Zr6SnBi2 (P-62m); PBEsol; bulk modulus 112 GPa
MgHgPb2P4 (I-4), in the unit cell of MgHgSn2P4; PET-OMAD-S (machine-learned potential); bulk modulus 69 GPa
In2Tl2Al3As7 (R3m); SevenNet-0 (machine-learned potential); bulk modulus 51 GPa
AuPAs (P213); r2SCAN; bulk modulus 110 GPa
Ti2SiWC4 (P3m1); MACE-MPA-0 (machine-learned potential); bulk modulus 179 GPa
TeOCl4 (I4/m); vdW-DF3-opt1; bulk modulus 26 GPa
Ga3Sn2 (R-3m); PBEsol; bulk modulus 57 GPa
RbK3I4 (Cmmm); HSE06; bulk modulus 11 GPa
C15 HfFe2 (Fd-3m); PET-OMat-S (machine-learned potential); bulk modulus 114 GPa
CaRhBr6 (R-3); SevenNet-l3i5 (machine-learned potential); bulk modulus 22 GPa
KCd2Mg2As3 (R-3m); MACE-MPA-0 (machine-learned potential); bulk modulus 33 GPa
Cd2ZnSb2 (P3m1); PBEsol; bulk modulus 53 GPa
Pt5Al6 (Immm); MACE-MPA-0 (machine-learned potential); bulk modulus 166 GPa
SrIn (Pm-3m); HSE12s; bulk modulus 29 GPa
In7GaSb5As3 (P3m1); PET-OMat-S+D3(BJ) (machine-learned potential); bulk modulus 44 GPa
In3Ga2Sb5 (I-4m2); PBEsol; bulk modulus 46 GPa